Computed values

r²SCAN predicts that a neutral Li-on-Na antisite in NaLiAu2Ge2 [Imm2] (24-atom cell) has an average DOS within approximately ±0.4 eV of the Fermi level of 0.250 states/eV per atom.